| crystal | symmetry | theory | density of states within about 0.2 eV of the Fermi energy [states/eV per atom] | spin polarization P close to the Fermi level [%] | largest atomic spin magnetic moment [Bohr magnetons] |
|---|---|---|---|---|---|
| tetragonal YHf₄Mn₅ | P4/mmm | r²SCAN | 0.768 | -51.38 | 3.619 |